DFT results

As9Se4S2 (P-1) was studied in AM05 (remark: doubtful: it includes the strain energy of another functional's geometry), where its heat of formation equals 0.0 eV per atom. V4Cu5O12 (C2/c) was studied in r²SCAN, where its heat of formation equals -1.7 eV per atom. Within PBEsol, V2Mo3 (R-3m) is found to have a heat of formation of -0.1 eV per atom. Within SevenNet-l3i5 (machine-learned potential), mercury(I) fluoride (HgF) (F-43m) (remark: doubtful: it includes the strain energy of another functional's geometry) is found to have a heat of formation of -0.9 eV per atom. In experiments on Hg2F2 (I4/mmm), the formation enthalpy is -485 kJ/mol (298 K). Y2Ni2CGe2 (C2/m) was studied in MACE-MPA-0 (machine-learned potential), where its heat of formation equals -0.6 eV per atom. GeC2N2Se2 (P-1) was studied in rev-vdW-DF2, where its heat of formation equals 0.3 eV per atom. Within revTPSS, CaGe3Te4 (Pm) (remark: doubtful: it includes the strain energy of another functional's geometry) is found to have a heat of formation of -0.5 eV per atom. B4BiAsSb2 (Amm2) was studied in HSE06 (remark: doubtful: it includes the strain energy of another functional's geometry), where its heat of formation equals 0.4 eV per atom. Within MACE-MPA-0 (machine-learned potential), TaCu2 (Fmmm) is found to have a heat of formation of 0.1 eV per atom. Within SevenNet-l3i5 (machine-learned potential), In3Ga4N4As3 (R3m) is found to have a heat of formation of 0.0 eV per atom. Within PBEsol, NdBiSbO4Cl (I4/mmm) is found to have a heat of formation of -2.1 eV per atom. In2Ga3Al3As8 (P3m1) was studied in PET-OMat-S (machine-learned potential), where its heat of formation equals -0.3 eV per atom. indium selenide bromide (InSeBr) (P2_1/m) was studied in rev-vdW-DF2, where its heat of formation equals -0.7 eV per atom. Within r²SCAN, Ta5VAu2 (P-4m2) is found to have a heat of formation of -0.1 eV per atom. Ta2CrOs (P4/mmm) was studied in OFR2, where its heat of formation equals -0.3 eV per atom. NdRu2CP (Cmcm) was studied in r²SCAN (remark: doubtful: it includes the strain energy of another functional's geometry), where its heat of formation equals -0.8 eV per atom.